DFT results

BLYP predicts that Nb2C (niobium hemicarbide) (space group P-3m1, no. 164) (remark: doubtful) has a mean Fermi speed of 2.697 10⁵ m/s. PBEsol predicts that the (100) surface of Ti2Ag (space group I4/mmm, no. 139) (film thickness 4.4 Å) has a WF of 3.82 eV.